When Mg on Hf's site next to Sr on Hf's site in HfZrO4 [Pc] (polar orthorhombic phase, Hf and Zr in alternate (001) planes, charge -1, spin 1/2, about C1 symmetry, nucleus: Sr with 7 O at 2.32 to 2.49 Å, part of the defect, 3.2 Å from the atom with the most spin) is calculated with DD-PBE0 on HSE06 geometries (remark: this charge is never the stable one; the isotropic part lacks core polarization), the isotropic ⁸⁷Sr hyperfine coupling a is -9.28 MHz and the axial ⁸⁷Sr hyperfine coupling b (A∥ = a + 2b) is -3.48 MHz.
We ran optB88-vdW//rev-vdW-DF2 on Zr(cyclo[CCHCHCHCH])Cl3 adsorbed on Si-terminated ZrSi2(021) (axes c < a < b) (remark: the same calculation in rev-vdW-DF2 missed its lab check) and found that its formation energy (against Zr(s), CH4(g), HCl(g) and H2(g)) is -1.15 eV.
We ran HSE on beryllium replacing carbon in 4H-SiC (4H polytype, charge +1, spin 3/2, on the quasi-cubic site of C, about C3v symmetry, nucleus: Si with 3 C at 1.85 Å and 1 Be at 2.11 Å, 2.11 Å from the atom with the most spin) (remark: this charge is never the stable one) and found that its net spin on the atom (in its Voronoi cell) is 0.231 electrons, its net s spin on the atom (in its PAW sphere) is 0.010 electrons, its net p spin on the atom (in its PAW sphere) is 0.109 electrons and its net d spin on the atom (in its PAW sphere) is 0.026 electrons.
When oxygen vacancy near the GeO₂/Ge(001) interface (1.9 Å into the amorphous GeO2 from interface 1, total charge 0, reaction: Ge-Ge + HF → Ge-F + H-Ge) is calculated with RPBE (remark: one path at one site in one model; an end point may not be fully relaxed; not checked against measurements), the energy of the initial state relative to the neutral site alone and HF in the gas is 0.22 eV and the energy of the transition state relative to the neutral site alone and HF in the gas is 1.79 eV.
We ran r²SCAN on interstitial O in a stack of amorphous HfO2 and amorphous SiO2 between TiN(001) electrodes with 1.7 more O per nm² (9.4 Å from the electrode's outer plane at interface 1 (with the amorphous HfO2) and 2.8 Å from the boundary between the oxides, in the amorphous HfO2, 8.6×10¹³ per cm²) (remark: one site in one model; includes another atom's leaving its site; the charge is unsure) and found that its charge state at the electrode's Fermi level is -2 e.
We ran G0W0@ωB97X-D3(BJ)//ωB97X-D3(BJ) on gaseous TaCl5(CO) (name: carbonylpentachlorotantalum) (remark: not checked against measurements) and found that its binding energy of occupied level 7 (counted from the highest, with levels of like energy grouped) is 14.2 eV, its binding energy of occupied level 8 (counted from the highest, with levels of like energy grouped) is 14.6 eV, its binding energy of occupied level 9 (counted from the highest, with levels of like energy grouped) is 17.2 eV, its binding energy of occupied level 10 (counted from the highest, with levels of like energy grouped) is 18.2 eV, its binding energy of occupied level 11 (counted from the highest, with levels of like energy grouped) is 21.0 eV and its binding energy of occupied level 12 (counted from the highest, with levels of like energy grouped) is 24.8 eV.
When a free-standing 1.21 nm thick (110) film of Rh [Fm-3m] (9 atomic layers, with 9.8 F atoms/nm² adsorbed in an ordered layer on the top face) is calculated with r²SCAN (remark: not checked against measurements; magnetic here, unlike the bulk, perhaps spuriously), the adsorption energy per F atom (against ½ F2, negative if bound, without zero-point energy) is -2.78 eV.
We ran binary-encounter-Bethe (BEB) theory on G0W0 levels//ωB97X-D3(BJ) on gaseous [NbCl5]2 (name: niobium pentachloride dimer) (remark: not checked against measurements) and found that its peak total electron-impact ionization cross section is 42.9 Å² and its electron energy at the peak of the ionization cross section is 69 eV.